tetragonal Y$_4$BiSe$_4$ (I4/m) by DFT (r2SCAN) => B$_0$ 59 GPa
orthorhombic BiIn$_2$O$_3$F$_3$ (Pbcm) by r2SCAN+rVV10 => B$_0$ 110 GPa
rhombohedral RuBO$_3$ (R$\bar{3}$c) by DFT (r2SCAN) => B$_0$ 229 GPa
rhombohedral Lu$_2$Y$_2$ScGe$_3$ (R$\bar{3}$m) by DFT (r2SCAN) => B$_0$ 80 GPa
orthorhombic Li$_5$ScS$_4$ (Pmmn) by DFT (r2SCAN) => B$_0$ 37 GPa
monoclinic AgPO$_3$ (silver metaphosphate) (C2/c) by DFT (r2SCAN) => B$_0$ 51 GPa
orthorhombic NdAgTi$_2$O$_6$ (Pmc2$_1$) by DFT (r2SCAN) => B$_0$ 166 GPa
Sc4InN5 (I4/m) by DFT (r2SCAN) => B$_0$ 207 GPa
orthorhombic SrSmInSeS$_3$ (Pnma) by r2SCAN+rVV10 => B$_0$ 67 GPa
orthorhombic Cu$_9$Al (Pbcm) by DFT (r2SCAN) => B$_0$ 152 GPa
Sr3Ag5 (R-3m) by r2SCAN+rVV10 => B$_0$ 36 GPa
ThZr5C4N2 (P21/m) by DFT (r2SCAN) => B$_0$ 194 GPa
triclinic GdGa$_{23}$B$_8$N$_{32}$ (P1) by DFT (r2SCAN) => B$_0$ 191 GPa
Be2BPN4 (C2221) by DFT (r2SCAN) => B$_0$ 257 GPa
orthorhombic Nd$_2$Rh$_2$Al (Immm) by DFT (r2SCAN) => B$_0$ 100 GPa
monoclinic CoGeO$_3$ (cobalt metagermanate) (C2/c) by r2SCAN+U => B$_0$ 136 GPa
hexagonal SrNb$_3$O$_6$ (P6$_3$/mcm) by DFT (r2SCAN) => B$_0$ 132 GPa
hexagonal La (lanthanum) (P6/mmm) by r2SCAN+rVV10 => B$_0$ 27 GPa [expt.: La (P63/mmc): bulk modulus = 24.3 GPa (298 K, isothermal)]
AgZn2GaTe4 (I-42m) by DFT (r2SCAN) => B$_0$ 48 GPa
hexagonal ScTa$_2$AlB$_4$ (P6$_3$/mmc) by DFT (r2SCAN) => B$_0$ 215 GPa
TlSe-type TlInS2 (I4/mcm) by r2SCAN+rVV10 => B$_0$ 35 GPa
monoclinic BaSb$_2$ (P2$_1$/m) by DFT (r2SCAN) => B$_0$ 31 GPa
trigonal LiCuAl (P$\bar{3}$m1) by DFT (r2SCAN) => B$_0$ 83 GPa
Chevrel-phase ThMo$_6$S$_8$ by r2SCAN+rVV10 => B$_0$ 112 GPa
trigonal Mg$_2$BeZn$_3$P$_4$ (P$\bar{3}$m1) by DFT (r2SCAN) => B$_0$ 83 GPa
orthorhombic MgTe$_2$O$_5$ (Pbcn) by DFT (r2SCAN) => B$_0$ 65 GPa
tetragonal ordered LiMg$_{0.5}$Zn$_{0.5}$As (I$\bar{4}$2d) by DFT (r2SCAN) => B$_0$ 55 GPa
monoclinic HgSc₂HfS₆ (C2/m) by DFT (r2SCAN) => B$_0$ 26 GPa
orthorhombic Lu$_3$Co (Pnma) by DFT (r2SCAN) => B$_0$ 58 GPa
tetragonal TaMnGa$_2$Al$_4$ (P4/mmm) by DFT (r2SCAN) => B$_0$ 122 GPa
cubic Cu$_2$NiAl (F$\bar{4}$3m) by DFT (r2SCAN) => B$_0$ 169 GPa
orthorhombic VNiPd (Pmmn) by DFT (r2SCAN) => B$_0$ 175 GPa